{"compound": "clean (0001) surface of Ti", "system": "reaction ZnEt2 → ZnEt* + Et* (dissociative adsorption), 1.19 nm² surface cell", "method": "r2SCAN+rVV10", "remark": "r2SCAN+rVV10's magnetism here may be an artefact", "zero-point energy correction to the transition-state energy relative to the separated reactants [eV]": -0.12, "zero-point energy correction to the reaction energy from the separated reactants to the product [eV]": -0.06}
{"compound": "silicon", "system": "Au–Ga defect pair (Au_Si–Ga_Si), charge state +1, total spin 1/2, point group approx. Cs", "method": "HSE06", "N↑ − N↓ summed over all Au atoms [electrons]": 0.16, "N↑ − N↓ summed over all Ga atoms [electrons]": 0.01, "N↑ − N↓ summed over all Si atoms [electrons]": 0.83}
{"compound": "amorphous InZnO_x (In/Zn = 5/1)", "system": "O atom (bonded to 3 In and 1 Zn at 2.00 to 2.22 Å), defect-free quenched configuration #7", "method": "LAK on r2SCAN geometries", "remark": "such values missed their lab check; a learned potential made the glass", "¹⁷O quadrupole coupling C_Q (eQV_zz/h) [MHz]": 1.40}
{"compound": "single Br atom inserted into amorphous Ru50Ta50", "system": "zero-point energy omitted, average of the model structures", "method": "PBEsol on rescaled r2SCAN geometries", "remark": "not checked against measurements; a site's energy may be too low, if the glass itself settled; a most stable site has a host atom moved to another place, and a lower one may have been missed; the chain of hops may not join up in DFT; for H in metallic glasses such barriers are mostly above the measured ones; a learned potential made the glass", "E_a for diffusion [eV]": 2.47}
{"compound": "gaseous SBr2", "system": "name: sulfur dibromide", "method": "G0W0@ωB97X-D3(BJ)//ωB97X-D3(BJ)", "remark": "not checked against measurements", "binding energy of occupied level 7, counted from the highest, with levels of like energy grouped [eV]": 21.2, "binding energy of occupied level 8, counted from the highest, with levels of like energy grouped [eV]": 25.0, "binding energy of occupied level 9, counted from the highest, with levels of like energy grouped [eV]": 26.6}
{"compound": "an extra O atom in amorphous TaB2", "system": "in one cell, at the most stable site, with nearby atoms B 1.49, Ta 2.07, Ta 2.14, Ta 2.17 Å away, without zero-point energy", "method": "RPBE on rescaled r2SCAN geometries", "remark": "not checked against measurements; a most stable site has a host atom moved to another place, and a lower one may have been missed; a learned potential made the glass", "dissolution energy per atom from gaseous triplet O2 at the most stable site [eV]": -1.65}
{"compound": "monoclinic gallium oxide", "system": "Li–Zr defect pair (Li_Ga–Zr_Ga), charge 0, spin 1/2, on the Ga site with 4 O at a mean 1.84 Å and the Ga site with 6 O at a mean 2.00 Å, about C1 symmetry, nucleus: Ga with 6 O at 1.92 to 2.07 Å, 2.0 Å from the atom with the most spin", "method": "PBEsol on HSE06 geometries", "∫(ρ↑ − ρ↓) dV over the atom's Voronoi cell [electrons]": -0.005}
{"compound": "HfSSe/ZrS2 van der Waals bilayer in AbC BcA stacking, upper HfSSe layer with S facing ZrS2, Se facing vacuum and Hf in between", "system": "site order bottom to top, uppercase = anion, coherently strained layers", "method": "r2SCAN+rVV10", "remark": "not checked against measurements", "total energy relative to the AbC AbC-stacked bilayer [meV per unit cell]": 20.78, "interlayer distance between facing atomic planes [Å]": 3.140, "dipole potential step (upper vacuum relative to lower vacuum) [mV]": -38.2, "rigid-layer shear (C) mode frequency [cm-1]": 11.6, "ω_LBM (rigid layers) [cm-1]": 33.0, "interlayer electron transfer (bottom to top) [×10¹² cm⁻²]": -0.41}
{"compound": "HZO", "space_group": "Pc", "system": "Al-on-Zr substitution (Al_Zr), M_tot = 1 μ_B at q = 0, M_tot = 0 μ_B at q = -1", "method": "HISS", "remark": "the same atoms are lower as another defect; this method missed its lab check", "(0/−1) charge transition level above the VBM [eV]": 1.60, "(0/−1) charge transition level below the CBM [eV]": 4.90}
{"compound": "cyclo[CCHCHCHCHCH]* → cyclo[CCCHCHCHCH]* + H* on Ir(100)", "method": "rev-vdW-DF2", "C–H distance in the transition state, breaking bond [Å]": 1.44, "abs(ν_imag) at the TS, rigid slab [cm-1]": 662, "net QTAIM charge on the adsorbate in the transition state [e]": -0.29, "ZPE correction to E_a,fwd [eV]": -0.12}
{"compound": "single interstitial Mg atom in a-W50Si20N30", "system": "optimized from starting points in the largest free-volume pockets, avg. over sites", "method": "r2SCAN", "remark": "this method missed its lab check; a learned potential made the glass; the glass settled further at some sites; other atoms move most in some hops; some hops don't start from their lowest state; single hops understate the barrier to diffusion", "minimum migration energy for one hop [eV]": 1.98, "solution energy at the saddle point of the lowest-barrier hop, relative to bulk Mg [eV]": 1.67}
{"compound": "As2Se3", "space_group": "C2/m", "system": "interstitial Co", "method": "r2SCAN+rVV10", "remark": "this charge state isn't settled", "Bader charge on Co for defect charge state q = +2 [e]": 0.57, "Bader charge on Co for defect charge state q = -1 [e]": 0.48}
{"compound": "polar orthorhombic (Pca21) HfO2 with Ba on 3.12% of the cation sites and W on 3.12% of the cation sites", "system": "stress-free, one quasi-random Hf30BaWO64 cell, lowest unconstrained path found for polarization reversal in 32 formula units", "method": "HSE06 on r2SCAN+rVV10 geometries", "remark": "not checked against measurements", "barrier height for polarization switching [meV per formula unit]": 37.1}
{"compound": "hydroxylated monoclinic HfO2(-111) with 2.3 terminal and 2.3 bridging OH/nm²", "system": "reaction O-H* + W(NtBu)2(NMe2)2 → O-W(NtBu)2(NMe2)* + HNMe2 (first ligand exchange), 1.31 nm² surface cell", "method": "r2SCAN+rVV10", "remark": "this method missed its lab check on barriers; a lower path may exist; the path ends above the lowest product, and the step's own rise may be far lower", "overall reaction barrier, maximum energy rise from any state to a subsequent state, including product desorption [eV]": 1.18}
{"compound": "gas-phase protolysis of the antimony complex Sb(N(CH3)2)3 by HCl to give Sb(N(CH3)2)2Cl + HN(CH3)2", "method": "ωB97X-D3(BJ)", "entropy of reaction at 298 K and 1 bar [J/(mol K)]": 37.5, "ΔZPVE from reactants to products [kJ/mol]": 13.8}
{"compound": "orthorhombic Hf0.5Zr0.5O2 between TiN(111) electrodes with 5.6 more O per nm²", "system": "N atom (bonded to 5 Ti at 1.98 to 2.12 Å; 2.2 Å from the defect's centre; 1.0 Å into the electrode from the electrode's outer plane that the polarization points towards) at a Ti vacancy (2.3 Å into the electrode from the electrode's outer plane that the polarization points towards) in a stack", "method": "LAK ΔSCF on r2SCAN geometries", "remark": "atoms' shifts narrowly missed their lab check; one small model of the interface; the oxide has a head-to-head domain wall", "ΔE_B(N 1s) relative to the same atom in the defect-free system [eV]": -0.64}
{"compound": "layered hexagonal (held flat) ZnO with Na on 4.17% of the cation sites and Al on 4.17% of the cation sites", "system": "stress-free, one quasi-random Zn44Na2Al2O48 cell", "method": "LDA", "remark": "not checked against measurements", "lattice constant a [Å]": 3.378, "c lattice parameter [Å]": 4.399}
{"compound": "(0001) face of beta-Si3N4 carrying 6.0 OH and 6.0 NH groups per square nanometer", "system": "etch step (*N)SiF3 + HF(g) → *NH + SiF4(g) (HF breaking the last Si-N back bond, with a neighbouring group of the surface as the proton's relay; once the site has reacted with 2 HF), 1.50 nm² surface cell", "method": "transition-state theory on r2SCAN+rVV10", "remark": "this method missed its lab check on barriers; a lower path may exist; the surface is metastable, as it has a lower form", "log10 of the forward rate per vacant site (s⁻¹) from the gas at a reactant partial pressure of 1 Torr and 250 °C": -10.9, "log10 of the forward rate per vacant site (s⁻¹) from the gas at a reactant partial pressure of 1 Torr and 600 °C": -5.7, "base-10 logarithm of the first-order rate constant in s⁻¹ for reaction of the adsorbed reactant at 25 °C": -21.2, "base-10 logarithm of the first-order rate constant in s⁻¹ for reaction of the adsorbed reactant at 250 °C": -6.9, "base-10 logarithm of the first-order rate constant in s⁻¹ for reaction of the adsorbed reactant at 600 °C": 0.6}
{"compound": "perovskite (CaTiO3)_8 containing 1 Ca-site Bi and 1 Ti-site Sc", "system": "single SQS, zero stress, space group P1", "method": "r2SCAN+rVV10", "remark": "not checked against measurements", "⟨Ca–X⟩ bond length [Å]": 2.460, "length of the shortest bond to any calcium atom [Å]": 2.277, "effective number of nearest neighbors around Ca": 7.4, "max. Ca displacement from ideal site [Å]": 0.31, "⟨Bi–X⟩ bond length [Å]": 2.429, "length of the shortest bond to any bismuth atom [Å]": 2.315}
{"compound": "amorphous indium gallium zinc oxide with an atomic ratio of In:Ga:Zn = 2:1:3", "system": "nearest metal to an H on metal at interstitial H (charge -1)", "method": "r2SCAN ΔSCF", "remark": "not checked against measurements; a learned potential made the glass; some sites aren't minima in HSE06; some sites include a lasting rearrangement of the glass; most sites probably have a lower form", "1σ of the Zn 2p CLS (N = 17 sites with Zn as that atom) [eV]": 0.32}
{"compound": "the reaction ZrCpCl3(g) + 23/3 SiH2Cl2(g) → ZrSi2(s) + 17/3 SiCl2(g) + 5/2 C2H4(g) + 5/3 H2(g) + 7 HCl(g)", "method": "rev-vdW-DF2", "remark": "this method missed its lab check, putting depositions too far uphill", "reaction energy from total electronic energies [eV]": 14.12, "Gibbs reaction energy at 200 °C, all gases at 1 bar each [eV]": 8.37, "Gibbs reaction energy at 300 °C, all gases at 1 bar each [eV]": 7.23, "Gibbs reaction energy at 400 °C, all gases at 1 bar each [eV]": 6.09}
{"compound": "niobium diboride", "space_group": "P6/mmm", "system": "chlorine trapped by the boron vacancy, Cl at a site neighboring 1 B", "method": "r2SCAN", "remark": "the real crystal is probably full of vacancies, unlike this ideal one", "nearest Cl–B separation [Å]": 1.75, "distance from Cl to the nearest ideal B lattice site (vacant) [Å]": 0.62}
{"compound": "amorphous indium gallium zinc oxide with an atomic ratio of In:Ga:Zn = 5:1:3", "system": "O atom (neighbours Zn at 1.91 Å (which has 4 O), Zn at 1.93 Å (4 O), In at 2.12 Å (4 O); 2.85 Å from the defect) at an O vacancy holding two H (charge 0; as two H on metals; the missing O was bonded to 2 In, 1 Ga and 1 Zn; nearest metals Zn at 2.1 Å, Ga at 2.1 Å, In at 2.2 Å, In at 2.3 Å and In at 3.4 Å)", "method": "LAK ΔSCF on r2SCAN geometries", "remark": "not checked against measurements; a learned potential made the glass", "O 1s chemical shift in binding energy, referenced to the average of all O sites in the defect-free film [eV]": -0.77}
{"compound": "low-cristobalite SiO2(101) with 4.9 single silanol groups per square nanometre", "system": "reaction O-Zr(NEtMe)3* + O3 → O-Zr(NEtMe)2(NMeCHMe-OOOH)* (oxidant's insertion; following O-H* + Zr(NEtMe)4 → O-Zr(NEtMe)3* + HNEtMe; the grafted Zr is bonded to one O and one OH of the surface), 1.63 nm² surface cell", "method": "HSE06-D3(BJ)//r2SCAN+rVV10", "remark": "not checked against measurements; a higher saddle may lie on the way; a spin crossing wasn't calculated; an electron probably moves on adsorption; its electronic state is in doubt; one determinant describes ozone poorly; the surface has already gained unpaired spins", "energy barrier measured from the adsorbed state [eV]": 0.46}